r2SCAN run on LaYSc2Au4Al4 (C2/m) finished: average Al-site bond length (3 nearest neighbors) = 2.584 Å